Simulation summary

Crystal & Space group & Functional & Remark & Result \\
\hline
TeSe & #3 & PET-OMat-S+D3(BJ) (machine-learned potential) & - & maximum phonon frequency at Γ (simulation cell) 182.6 cm⁻¹; mixing energy relative to Te and Se in the P3121 structure 3.486 meV/atom \\
TiC2O6 & C222 & SevenNet-l3i5 (machine-learned potential) & - & maximum phonon frequency at Γ (simulation cell) 1261 cm⁻¹ \\
KBr & #221 & DFT (PBEsol) & - & maximum phonon frequency at Γ (simulation cell) 116.1 cm⁻¹ \\
Ni$_{8}$As$_{6}$BiSb & #42 & SevenNet-l3i5 (machine-learned potential) & - & maximum phonon frequency at Γ (simulation cell) 280.9 cm⁻¹; excess enthalpy over a mechanical mixture of Pmm2 Ni$_{4}$As$_{3}$Bi and Pmm2 Ni$_{4}$As$_{3}$Sb -0.954 meV/atom \\
ordered Si$_{0.625}$Ge$_{0.375}$ & #215 & DFT (PBE) & - & maximum phonon frequency at Γ (simulation cell) 456.2 cm⁻¹ \\
SbAsP$_{2}$ & #1 & PET-MAD-S 1.6+D3(BJ) (machine-learned potential) & doubtful: it relaxed to a cell whose proportions differ from the given one's by over 8% & maximum phonon frequency at Γ (simulation cell) 336.4 cm⁻¹; excess enthalpy over a mechanical mixture of Cmc21 AsP and Cmc21 SbP 16.28 meV/atom \\
ordered Mg$_{0.25}$Cd$_{0.5}$Zn$_{0.25}$Te$_{0.25}$Se$_{0.75}$ & #1 & r²SCAN+D3(BJ) & - & maximum phonon frequency at Γ (simulation cell) 292.8 cm⁻¹; excess enthalpy over a mechanical mixture of I$\bar{4}$ MgCd$_{2}$ZnTe$_{4}$ and I$\bar{4}$ MgCd$_{2}$ZnSe$_{4}$ 9.598 meV/atom \\
ordered Hf$_{0.25}$Ti$_{0.75}$S$_{2}$ & #65 & SevenNet-l3i5 (machine-learned potential) & - & maximum phonon frequency at Γ (simulation cell) 396.8 cm⁻¹ \\
scheelite-type BaMoO$_{4}$ & #88 & DFT (PBE) & - & maximum phonon frequency at Γ (simulation cell) 870.8 cm⁻¹ \\
ordered Si$_{0.75}$Ge$_{0.25}$ & #115 & DFT-LDA & - & maximum phonon frequency at Γ (simulation cell) 498.1 cm⁻¹; mixing energy relative to Ge and Si in the Fd$\bar{3}$m structure 8.024 meV/atom \\
ordered Sc$_{0.25}$Al$_{0.75}$N & #215 & MACE-MPA-0 (machine-learned potential) & - & maximum phonon frequency at Γ (simulation cell) 706.5 cm⁻¹; excess enthalpy over a mechanical mixture of F$\bar{4}$3m AlN and F$\bar{4}$3m ScN 84.49 meV/atom \\
ordered Al$_{0.75}$Ga$_{0.25}$P & #215 & rSCAN & - & maximum phonon frequency at Γ (simulation cell) 440.3 cm⁻¹; excess enthalpy over a mechanical mixture of F$\bar{4}$3m AlP and F$\bar{4}$3m GaP 1.786 meV/atom \\
3C-SiC & #216 & MACE-MPA-0 (machine-learned potential) & - & maximum phonon frequency at Γ (simulation cell) 813.7 cm⁻¹; mixing energy relative to C and Si in the Fd$\bar{3}$m structure -277.9 meV/atom \\
ordered Al$_{0.25}$In$_{0.25}$Ga$_{0.5}$As & #111 & vdW-DF-C09 & - & maximum phonon frequency at Γ (simulation cell) 351.8 cm⁻¹; excess enthalpy over a mechanical mixture of P$\bar{4}$3m InGa$_{3}$As$_{4}$ and P$\bar{4}$3m Al$_{3}$InAs$_{4}$ 2.508 meV/atom \\
ordered AlAs$_{0.5}$P$_{0.5}$ & #115 & DFT (PBEsol) & - & maximum phonon frequency at Γ (simulation cell) 413.0 cm⁻¹; excess enthalpy over a mechanical mixture of F$\bar{4}$3m AlP and F$\bar{4}$3m AlAs 6.491 meV/atom \\
beta-Ge3N4 & P63/m & r2SCAN meta-GGA & - & maximum phonon frequency at Γ (simulation cell) 916.4 cm⁻¹ \\
HfSi$_{2}$N$_{4}$ & #160 & DFT-LDA & - & maximum phonon frequency at Γ (simulation cell) 971.0 cm⁻¹ \\
ordered Na$_{0.5}$Li$_{0.5}$CuO & #71 & DFT (PBEsol) & - & maximum phonon frequency at Γ (simulation cell) 617.5 cm⁻¹ \\
Cu$_{7}$Ni$_{5}$Al$_{4}$ & #215 & PET-OMat-S (machine-learned potential) & - & maximum phonon frequency at Γ (simulation cell) 321.0 cm⁻¹; excess enthalpy over a mechanical mixture of Fm$\bar{3}$m Cu$_{3}$Al and Fm$\bar{3}$m Ni$_{3}$Al -36.94 meV/atom \\
ordered Sn$_{0.25}$Si$_{0.75}$C & #215 & DFT (PBE) & - & maximum phonon frequency at Γ (simulation cell) 772.4 cm⁻¹; excess enthalpy over a mechanical mixture of F$\bar{4}$3m SiC and F$\bar{4}$3m SnC 92.94 meV/atom \\
MgTa$_{2}$O$_{6}$ & #38 & MACE-MPA-0+D3(BJ) (machine-learned potential) & - & maximum phonon frequency at Γ (simulation cell) 912.1 cm⁻¹ \\
zinc blende CdS & #216 & MACE-MPA-0 (machine-learned potential) & - & maximum phonon frequency at Γ (simulation cell) 262.1 cm⁻¹ \\
ZrS$_{3}$ & #11 & PBE+D3(BJ) & - & maximum phonon frequency at Γ (simulation cell) 514.8 cm⁻¹ \\
Ca3Ag3SbP2 & P-62m & r2SCAN meta-GGA & - & maximum phonon frequency at Γ (simulation cell) 253.8 cm⁻¹ \\